Computed values

compound & space group & case & method & ionization energy [eV] \\
\hline
FrCsPtSb2 & Cmcm & (010) surface & r²SCAN+rVV10 & 2.39 \\
B1 PbSe & - & (100) facet & r²SCAN+rVV10 & 4.59 \\
calcio-olivine (Ca$_2$SiO$_4$) & - & (100) facet & r²SCAN & 4.55 \\
Th$_3$OsH$_4$O$_4$ & P4/mmm & (101) facet & r²SCAN+rVV10 & 3.11 \\
BaNiSi$_2$O$_6$ & I4/mmm & (001) facet, non-spin-polarized & PBEsol & 2.43 \\
Ba$_2$NiIrO$_6$ & R$\bar{3}$m & (10$\bar{1}$1) facet & r²SCAN & 3.68 \\
Cs$_2$BaTe$_2$ & Ibam & (010) facet & r²SCAN+rVV10 & 4.14 \\
BaIn$_2$BiSb & P$\bar{3}$m1 & (10$\bar{1}$0) facet & r²SCAN+rVV10 & 3.64 \\
PH4Br & P4/nmm & (100) surface & r²SCAN+rVV10 & 6.03 \\
Ca$_8$Ti$_7$SiO$_{24}$ & P$\bar{1}$ & ($\bar{1}$13) facet & r²SCAN & 6.48 \\
CaTiN$_2$ & Pmmn & (001) facet & r²SCAN & 3.12 \\
Na$_2$HgTe$_2$ & I$\bar{4}$2d & (110) facet & r²SCAN+rVV10 & 5.19 \\
NaBaTaReO6 & P42/mmc & (001) surface & r²SCAN & 2.51 \\
GeTcO$_4$ & Pmn2$_1$ & (010) facet & r²SCAN & 7.19 \\
Tl$_2$In$_2$Se$_3$ & P$\bar{6}$2m & (0001) facet & r²SCAN+rVV10 & 3.74 \\
LiCa$_2$BiO & P4/mmm & (101) facet & r²SCAN+rVV10 & 3.00 \\
Cs3AuSn4 & P-4m2 & (100) surface & r²SCAN & 1.60 \\
Cs2XeF6 & Cmce & (100) surface & r²SCAN & 5.95 \\
Ag2GeO3 & Cmc21 & (100) surface & r²SCAN & 5.86 \\
LiB3O5 & P21 & (101) surface & r²SCAN & 6.83 \\
NaSbF6 & Fm-3m & (100) surface & r²SCAN & 10.42 \\
MgBe$_2$(CN$_2$)$_3$ & P$\bar{3}$c1 & (10$\bar{1}$0) facet & r²SCAN & 6.98 \\
V$_2$SiO$_4$ & Fddd & (111) facet & r²SCAN & 3.32 \\
MoP$_2$S$_2$ & P$\bar{3}$m1 & (0001) facet & r²SCAN+rVV10 & 5.47 \\